formula, symmetry, system, method, formation energy [eV]
BWO, Aea2, "neutral O vacancy (VO), μ_O at the O-rich limit", r²SCAN, 3.85
HZO, P2_1/c, "neutral O vacancy (VO), μ_O at the O-rich limit", r²SCAN, 6.49
LaGaTe2, P21/m, "neutral Ga vacancy, Ga-rich", r2SCAN+rVV10, 0.90
Ba2AsBr, R-3m, "neutral Br vacancy (VBr), μ_Br at the Br-rich limit", r²SCAN, 4.30
Ba2VO(PO4)2, C2/c, "neutral V vacancy, V-rich", r2SCAN+U, 10.18
CuGeAsTe, Pmn2_1, "neutral Te vacancy (VTe), μ_Te at the Te-rich limit", r2SCAN+rVV10, 2.01
Ca2Sb2O7, Imma, "neutral Ca vacancy, Ca-rich", r²SCAN, 10.45
CsY2CuS4, Cmcm, "neutral Y vacancy (VY), μ_Y at the Y-rich limit", r2SCAN+rVV10, 7.52
CuNbO3, C2/m, "neutral O vacancy, O-rich", r²SCAN, 4.86
AlTi4N3 MAX phase, -, "neutral N vacancy (VN), μ_N at the N-rich limit", r²SCAN, 3.48
orthorhombic lanthanum gallate, Pnma, "neutral O vacancy (VO), μ_O at the O-rich limit", HSE06, 5.46
Cs2Bi4Se7, P21/m, "neutral Se vacancy, Se-rich", r²SCAN, 1.87
pseudobrookite-type iron dititanate, -, "neutral O vacancy (VO), μ_O at the O-rich limit", r2SCAN+U, 5.68
silver dimolybdate, P-1, "neutral O vacancy (VO), μ_O at the O-rich limit", r²SCAN, 3.33
cubic sodium molybdate, -, "neutral O vacancy (VO), μ_O at the O-rich limit", r²SCAN, 5.30
Bi2SiO5, Cmc21, "neutral Si vacancy, Si-rich", r²SCAN, 10.80